When Ge3N8Si2Sn (space group Pm, monoclinic) is calculated with DFT (PBE) (remark: doubtful), the reciprocal of the direction-averaged inverse hole effective mass is 1.916 m0.
When HLaO (space group Fddd, orthorhombic) is calculated with optB88-vdW, the reciprocal of the direction-averaged inverse hole effective mass is 1.139 m0.
When ordered ZnS0.8Se0.2 (space group I-4m2, tetragonal) (under biaxial strain of +2.4% in the (001) plane, other dimensions fixed) is calculated with optB88-vdW, the reciprocal of the direction-averaged inverse hole effective mass is 0.338 m0, the strain energy Es is 10.47 meV per atom and the mean in-plane normal stress in the tension-positive convention is 3.209 GPa.
When AlGaP2Se8 (space group C2) is calculated with r2SCAN meta-GGA, the reciprocal of the direction-averaged inverse hole effective mass is 0.618 m0.
When ZrGeO4 (zirconium germanate) (space group R-3m, rhombohedral) is calculated with SCAN (remark: doubtful), the reciprocal of the direction-averaged inverse hole effective mass is 2.509 m0.
When a nanosheet of AgBiCl4 (ε = +4% along the shortest lattice translation, zero transverse strain) is calculated with DFT (PBE) (remark: doubtful), the reciprocal of the direction-averaged inverse hole effective mass is 1.700 m0.
We ran DFT (PBE) on Sn2Ge2SeS2Te (space group P1) and found that its reciprocal of the direction-averaged inverse hole effective mass is 0.706 m0.
When W3MoS5Se3 (space group Pm) is calculated with GFN1-xTB (tight binding) (remark: doubtful: it relaxed to a cell whose proportions differ from the given one's by over 8%), the reciprocal of the direction-averaged inverse hole effective mass is 0.771 m0.
When Li4TiO4 (lithium orthotitanate) (space group Cmcm, orthorhombic) (+0.5% [001] uniaxial strain) is calculated with DFT (PBE) (remark: doubtful), the reciprocal of the direction-averaged inverse hole effective mass is 2.047 m0.
We ran DFT (PBE) on CdMgSe4Zn2 (space group P-42m, tetragonal) (+0.8% biaxial strain parallel to (110)) and found that its reciprocal of the direction-averaged inverse hole effective mass is 0.273 m0, its strain energy Es is 0.819 meV per atom and its mean in-plane normal stress in the tension-positive convention is 0.726 GPa.
We ran DFT (PBE) on BaCu2SnSe4 (copper barium tin selenide) (space group Ama2, orthorhombic) (-1% biaxial strain parallel to (001)) (remark: doubtful) and found that its reciprocal of the direction-averaged inverse hole effective mass is 1.206 m0.
When clinocervantite (diantimony tetroxide) is calculated with PBEsol+D3(BJ) (remark: doubtful), the reciprocal of the direction-averaged inverse hole effective mass is 1.052 m0.
When ordered Ga0.5Al0.5P (space group P3m1, trigonal) (at 1.5 GPa) is calculated with DFT (PBE), the reciprocal of the direction-averaged inverse hole effective mass is 0.324 m0.
When SnZnSSe (space group P3m1) is calculated with DFT (PBE) (remark: doubtful), the reciprocal of the direction-averaged inverse hole effective mass is 0.596 m0.
We ran PBE+U on Hf2Se8TiZr (space group P-42m, tetragonal) (remark: doubtful) and found that its reciprocal of the direction-averaged inverse hole effective mass is 0.630 m0.
We ran WC on alpha-AlF3 (space group R-3c) (at 8 GPa) (remark: doubtful) and found that its reciprocal of the direction-averaged inverse hole effective mass is 3.772 m0.
We ran PBE+D3 on ordered AlSe0.5S0.5 (space group P-6m2, hexagonal) and found that its reciprocal of the direction-averaged inverse hole effective mass is 0.504 m0.
We ran DFT (PBEsol) on ZrTiO4 (space group P21/m) (at 6 GPa) (remark: doubtful: the cell's symmetry or starting geometry may have kept it from a lower structure) and found that its reciprocal of the direction-averaged inverse hole effective mass is 2.798 m0.
When CaPbSn2O6 (space group P4mm) (on the lattice of CaPbTi2O6) is calculated with DFT (PBEsol) (remark: doubtful), the reciprocal of the direction-averaged inverse hole effective mass is 0.962 m0.
When GaInN8Sc2Y4 (space group Pm, monoclinic) is calculated with DFT (PBE), the reciprocal of the direction-averaged inverse hole effective mass is 0.584 m0.
We ran r2SCAN meta-GGA on Cd4P6ICl (space group C2) (-1.6% biaxial strain in the (010) plane) and found that its reciprocal of the direction-averaged inverse hole effective mass is 0.494 m0, its strain energy Es is 3.423 meV per atom and its mean in-plane normal stress in the tension-positive convention is -1.330 GPa.
When InGa2Al3N6 (space group P3m1) (+2.25% shear strain between [1-100] and [0001]) is calculated with DFT (PBEsol), the reciprocal of the direction-averaged inverse hole effective mass is 0.666 m0, the strain energy Es is 1.501 meV per atom and the shear stress τ is 1.843 GPa.
When O8SiTi3 (space group C2, monoclinic) is calculated with DFT (PBEsol) (remark: doubtful), the reciprocal of the direction-averaged inverse hole effective mass is 1.489 m0.
When HfO8Si3 (space group P3m1, trigonal) is calculated with r2SCAN meta-GGA, the reciprocal of the direction-averaged inverse hole effective mass is 1.627 m0.